DFT results

Compound; Space group; Case; Theory; Remark; Energy of the pair relative to the two isolated defects [eV]
tetragonal RuSi7Ge8; No. 115; far pair; rMS-RPBEl; doubtful: it includes the strain energy of another functional's geometry; 0.112